{"formula": "clean (110) surface of tungsten", "case": "reaction [C6H5O]* + Hf(NMe2)4 → NMe2* + [C6H5O]Hf(NMe2)3* (Hf(NMe2)4 = tetrakis(dimethylamido)hafnium) at a full inhibitor layer of phenol (bound by phenol → C6H5O* + ½ H2; 2.7 per nm²), simulation cell cross-section 1.48 nm²", "xc": "r2SCAN+rVV10", "remark": "an unconfirmed saddle", "atoms-in-molecules (AIM) charge of the reacting W atom at the transition state [e]": 0.29, "atoms-in-molecules (AIM) charge of the reacting O atom at the transition state [e]": -1.25, "atoms-in-molecules (AIM) charge of the reacting Hf atom at the transition state [e]": 2.45, "atoms-in-molecules (AIM) charge of the reacting N atom at the transition state [e]": -1.16}
{"formula": "amorphous SiO2 with 4.1 OH per nm², carrying the product of O-H* + Mo(PhEt)2 → O-Mo(PhEt)(PhEt·H)*", "case": "reaction Mo(PhEt)(PhEt·H)* + H2 → MoH(PhEt)* + PhEt·H2, 1.45 nm² cell, gas at 10 Pa", "xc": "transition-state theory on HSE06-D3(BJ)//r2SCAN+rVV10", "remark": "not checked against measurements; a lower path may exist; one patch of a glass that a learned potential made; the precursor's own reaction is doubtful; the slab has a lower form", "log10 of the net rate per site in s⁻¹ at 150 °C, for this reaction in the absence of competing ones": -10.9}
{"formula": "clean (111) surface of copper", "case": "(cyclopentadienyl)tris(dimethylamido)hafnium adsorbed on a full inhibitor layer of butyltrihydroxysilane (bound by Si(nBu)(OH)3 → SiC4H11O3* + ½ H2; 5.4 per nm²), simulation cell cross-section 1.48 nm²", "xc": "rev-vdW-DF2//r2SCAN+rVV10", "remark": "not checked against measurements; the reference layer relaxed to a lower form", "molecular adsorption energy (negative if bound) [eV]": -0.48}
{"formula": "a-HfO₂ slab with 6.7 surface OH per nm²", "case": "Si2H6 adsorbed, simulation cell cross-section 1.19 nm²", "xc": "ωB97M-V//r2SCAN+rVV10", "remark": "not checked against measurements; one patch of a glass that a learned potential made", "molecular adsorption energy (negative if bound) [eV]": -0.67}
{"formula": "clean (0001) surface of ruthenium", "case": "reaction Hf(NMe2)4 → Hf(NMe2)3* + NMe2* (Hf(NMe2)4 = tetrakis(dimethylamido)hafnium) at a full inhibitor layer of (dimethylamino)dimethyl(octyl)silane (bound by SiMe2(nOct)(NMe2) → SiC12H28N* + ½ H2; 1.9 per nm²), less one molecule per cell,, simulation cell cross-section 1.57 nm²", "xc": "rev-vdW-DF2//r2SCAN+rVV10", "remark": "not checked against measurements; the reference layer relaxed to a lower form", "apparent activation energy relative to the separated reactants [eV]": 0.77, "activation energy from the adsorbed state [eV]": 1.81, "change in transition-state energy on inhibition, inhibited minus uninhibited, most favourable site on each surface [eV]": 3.33, "ΔE_rxn (separated reactants → adsorbed products) [eV]": 0.39}
{"formula": "clean TiN(100) surface", "case": "H2 adsorbed on a full inhibitor layer of 1,2,4-triazole (bound by triazole → C2H2N3* + ½ H2; 5.6 per nm²), simulation cell cross-section 1.78 nm²", "xc": "RPBE//r2SCAN+rVV10", "remark": "r2SCAN+rVV10 missed its lab check on layers' densities and losses", "molecular adsorption energy (negative if bound) [eV]": 0.03}
{"formula": "AlN(0001) surface terminated by NH₂ on three quarters of the top Al and by NH₃ on the remaining quarter", "case": "reaction Mo(PhEt)2 → Mo(PhEt)* + PhEt (Mo(PhEt)2 = bis(ethylbenzene)molybdenum), simulation cell cross-section 1.00 nm²", "xc": "rev-vdW-DF2//r2SCAN+rVV10", "remark": "r2SCAN+rVV10 missed its lab check on barriers; a higher saddle may lie on the way; a lower path may exist; a structure isn't fully relaxed; an unconfirmed saddle; the polar slab has an unscreened field", "apparent activation energy relative to the separated reactants [eV]": 1.19}